When the reaction Ru(Me-amd)2(CO)2* + O* → Ru(CH3NC(CH3)NCH2)(Me-amd)(CO)2* + OH* on Ru(0001) (Me-amd: N,N'-dimethylacetamidinate) is calculated with rev-vdW-DF2 (remark: this method missed its lab check; the barrier may be far too high, as the path may not begin at the reactant's lowest pose), the E$_a$ relative to separately adsorbed reactants is 1.32 eV.

We ran r²SCAN+rVV10//rev-vdW-DF2 on the reaction Al(C2H5)3* + ZrCpCl3* → Al(C2H5)3Cl* + ZrCpCl2* on Al-terminated D023-ZrAl3(110) (remark: the same calculation in rev-vdW-DF2 missed its lab check) and found that its E$_a$ relative to separately adsorbed reactants is 0.91 eV.

We ran RPBE//rev-vdW-DF2 on the elementary step NH(ads) + O(ads) → OH(ads) + N(ads) on Pt(111) and found that its E$_a$ relative to separately adsorbed reactants is 1.51 eV.

We ran r²SCAN+rVV10//rev-vdW-DF2 on the reaction HfCpCl3* + H* → HfCpCl2* + HCl* on Hf/N-terminated HfN(100) (remark: the same calculation in rev-vdW-DF2 missed its lab check; freeing the products takes more than this barrier; only an estimate, as no saddle converged; a reactant or product has no intact minimum) and found that its E$_a$ relative to separately adsorbed reactants is 3.03 eV.

We ran r²SCAN+rVV10//rev-vdW-DF2 on the reaction Ir(CH$_2$CHCH$_2$)$_3$* + O* → Ir(CH$_2$CHCH$_2$)$_2$* + CH$_2$CH(CH$_2$)O* on Ir(111) precovered with 5.0 O per nm² (supercell area of 1.61 nm²) (remark: the same calculation in rev-vdW-DF2 missed its lab check on clean surfaces' barriers; a lower path may have been missed; only an estimate, as no saddle converged) and found that its E$_a$ relative to separately adsorbed reactants is 0.93 eV.

When the surface reaction CoCl$_2$(ads) + SiH$_3$(ads) → CoCl(ads) + SiH$_3$Cl(ads) on Co/Si-terminated CoSi$_2$(110) is calculated with optB88-vdW//rev-vdW-DF2 (remark: the same calculation in rev-vdW-DF2 missed its lab check; further bonds break past the saddle), the E$_a$ relative to separately adsorbed reactants is 1.04 eV.

When the reaction Ni(tmeda)(C2H5)Cl* + H* → Ni(tmeda)Cl* + C2H6* on Al-terminated Ni2Al3(10-11) (tmeda: tetramethylethylenediamine) is calculated with optB88-vdW//rev-vdW-DF2 (remark: the same calculation in rev-vdW-DF2 missed its lab check; a bond is so stretched that an adsorbate may be little more than its pieces; a pose with a barely broken bond is lower), the E$_a$ relative to separately adsorbed reactants is 1.60 eV.

We ran rev-vdW-DF2 on the reaction Rh(acac)(cod)* + O* → Rh(cod)* + CH3C(O)2CHC(CH3)O* on Rh(100) (acac: acetylacetonate, cod: 1,5-cyclooctadiene) (remark: this method missed its lab check; only an estimate, as no saddle converged) and found that its E$_a$ relative to separately adsorbed reactants is 0.76 eV.